Calculated properties

With TASK, we obtain for O vacancy with added N near the amorphous SiO2/amorphous InGaZnO4 interface (0.8 Å deep in a-InGaZnO4, measured from interface 1) (remark: one site in one model; a metastable level in HSE06; the glass itself may hold the carrier; includes a wider rearrangement of the stack; the same calculation in HSE06 missed its lab check) a +3/+2 CTL referenced to the VBM of amorphous InGaZnO4 of 2.06 eV and a +2/+1 CTL referenced to the VBM of amorphous InGaZnO4 of 0.57 eV.